{"formula": "an extra Ir atom in amorphous SiO2 of low density", "case": "charge +2, Fermi level at mid-gap, mean over cells' lowest sites", "xc": "DD-PBE0 on r2SCAN geometries", "remark": "not checked against measurements; the glass is a bond-switching model", "solution energy referenced to the isolated Ir atom [eV]": 0.04}
{"formula": "F-43m 3C-SiC with O impurities filling 3.12% of the C sites (N_O = 1.5×10²¹ cm⁻³)", "case": "periodic dopant array, charge state q = 0, cell fixed to the undoped r2SCAN lattice, local symmetry 3m, no SOC", "xc": "LAK on r2SCAN geometries", "remark": "not checked against measurements; another form is close in energy, and other methods may prefer it", "impurity scattering potential for electrons (rms matrix element times cell volume) at q = 1.44 Å⁻¹ and 0.00 eV from the conduction band edge [eV Å³]": 160}
{"formula": "initially bare CoSi2(111), ending in a Si-Co-Si trilayer, after adsorbing 0.9 S per nm²", "case": "reaction S(g) → S(surface), 1.10 nm² cell", "xc": "RPBE//r2SCAN+rVV10", "remark": "not checked against measurements", "average reaction energy from zero to this coverage [eV]": -3.83}
{"formula": "Si–C bond cleavage by aqueous OH⁻ in the low-k organosilicate cluster model Si(CH3)(OH)2-CH3", "case": "3 added explicit waters, c(etchant) = 1 mol/L, along the associative path", "xc": "ωB97M-V/C-PCM//B3LYP-D4", "remark": "this method missed its lab check; B3LYP-D4 and ωB97M-V disagree, so the saddle may be misplaced", "free energy of activation ΔG_act (25 °C, max. rise from reactants or any prior minimum) [kJ/mol]": 128.0, "log10 of the pseudo-first-order Eyring rate constant per bond in s⁻¹ at 25 °C and 1 mol/L etchant": -9.6}
{"formula": "pristine Ir(111)", "case": "band of the rock of CH3 bonded to C (the 3rd highest in wavenumber of 3 such; 4 modes per cell) at the reacting site before the step ZnEt* → Zn* + Et* (earlier: ZnEt2 dissociates at its bond to Et), cell area 1.0 nm²", "xc": "rev-vdW-DF2", "remark": "such values missed their lab check in r2SCAN+rVV10", "intensity-weighted mean harmonic frequency [1/cm]": 916}
{"formula": "Si", "sg": "Fd-3m", "case": "interstitial H at the perfect 60° dislocation, Burgers vector 1/2⟨110⟩, line along ⟨110⟩, glide plane (111), core structure: glide set, with a 5/7 ring and its core atoms paired along the line, one defect per 15.4 Å of line", "xc": "r²SCAN", "remark": "this method missed its lab check", "binding energy to the dislocation (positive = attractive) at a Fermi level 0.21 eV above the VBM [eV]": 0.69, "binding energy to the dislocation (positive = attractive) at a Fermi level 0.34 eV above the VBM [eV]": 0.82}
{"formula": "atomic C adsorbed on Al/Co-terminated CoAl(110) precovered with 4.4 N per nm²", "case": "0.91 nm² cell", "xc": "r2SCAN+rVV10//rev-vdW-DF2", "remark": "the same calculation in rev-vdW-DF2 missed its lab check on clean surfaces; the program warned about an electronic state; the slab's lower magnetic state isn't used", "E_form using CH4 gas and H2 gas as references [eV]": 2.24, "ΔΔE_ads vs. clean surface (positive = weaker binding) [eV]": 0.74}
{"formula": "zincblende indium(III) phosphide", "sg": "F-43m, cubic", "case": "Os on the In site, M_tot = 0 μ_B at q = +1, M_tot = 1 μ_B at q = 0", "xc": "HISS", "remark": "from an extrapolated curve; such barriers missed their lab check, and real ones can be far lower", "classical activation energy for electron capture at charge +1, from the CC diagram [eV]": 0.21}